{"formula": "Mg2Hg2ZnTe5", "sg": "I-4m2", "case": "(001) biaxial strain, ε = +2%", "xc": "OFR2", "effective mass of electrons [m0]": 0.09}
{"formula": "Hf2TiO", "sg": "Cc", "xc": "MACE-MPA-0 (machine-learned potential)", "GH [GPa]": 54.59, "E_VRH [GPa]": 147.4, "Poisson's ratio (Hill)": 0.350, "longitudinal sound speed in the polycrystalline material [km s⁻¹]": 4.671, "aggregate shear-wave velocity VS [km s⁻¹]": 2.244, "Debye temperature from elastic constants [K]": 297.4}
{"formula": "Co4FePtNi12", "sg": "P-1", "case": "uniaxial strain ∥ [100]: +2%", "xc": "r²SCAN", "total magnetic moment per atom [Bohr magnetons per atom]": 1.09}
{"formula": "Mn2RuIn", "sg": "F-43m", "xc": "LDA", "total magnetic moment per atom [Bohr magnetons per atom]": 0.27}